DFT results

Task: estimate the r2SCAN with hybrid band edges result for amorphous Ca2Ga2O5 in contact with Si (remark: a learned potential made the glass; this method failed its lab check).
Answer: electron barrier 0.701 eV and hole barrier 3.503 eV

Task: estimate the r2SCAN+rVV10 with HSE06 band edges result for LaRh(001) (Cmcm)/6H SiC(10-10) (remark: this method failed a lab check: a barrier's change between two metals on one substrate).
Answer: electron barrier 1.62 eV and hole barrier 1.30 eV

Q: What does r2SCAN+rVV10 give for the Mg(0001)/Re-terminated rhenium diboride-structured ReB2(0001) interface?
A: The work of separation is 2.66 J/m², the work of adhesion (at most twice the metal's surface energy) is 1.33 J/m², the contact angle is 0 degrees and the spacing is 2.39 Å.

Task: estimate the r2SCAN+rVV10 result for Al2O3(0001) (R-3c) covered by NbRh3(111) (Pm-3m).
Answer: shortest distance across 2.39 Å and interface dipole 1.56 eV

Q: What does r2SCAN+rVV10 with HSE06 band edges give for ZnTe(110) (F-43m) on SrMg2N2(10-11) (P-3m1)?
A: The valence offset (film less substrate) is -0.09 eV and the conduction offset (film less substrate) is -1.00 eV.

Q: What does r2SCAN+rVV10 with HSE06 band edges give for Sr(001) on CaF2(111) (fluorite structure)?
A: The electron barrier is 1.56 eV.

Task: estimate the r2SCAN+rVV10 with HSE06 band edges result for Cu3AsS4(110) (Pmn21) on ScVO4(110) (I41/amd).
Answer: valence offset (film less substrate) 3.18 eV and conduction offset (film less substrate) 0.01 eV

Q: What does r2SCAN+rVV10 give for the Cu(111)/ilmenite-structured MgTiO3(10−14) interface (remark: this method failed a lab check: a work of adhesion's change between two substrates)?
A: The work of separation is 0.90 J/m², the work of adhesion (at most twice the metal's surface energy) is 0.90 J/m² and the contact angle is 121 degrees.

Task: estimate the r2SCAN+rVV10 with HSE06 band edges result for FePd(100) (P4/mmm)/HfO2(100) (P42/nmc) (remark: this method failed a lab check: a barrier's change between two metals on one substrate).
Answer: electron barrier 1.72 eV and hole barrier 4.59 eV

Q: What does HSE06 give for CdGeAs2(100) (I-42d) on ZnSnAs2(100) (I-42d), coincidence cell 3 (remark: not checked against measurements)?
A: The valence offset (film less substrate) is -0.08 eV and the conduction offset (film less substrate) is -0.29 eV.

Q: What does r2SCAN+rVV10 give for LiO(10-12) (P63/mmc) covered by CoF2(100) (P42/mnm)?
A: The work of separation is 1.67 J/m², the shortest distance across is 1.78 Å and the interface dipole is 1.98 eV.

Task: estimate the r²SCAN result for NbPt2 in contact with GaP(110).
Answer: interface energy 1.08 J/m²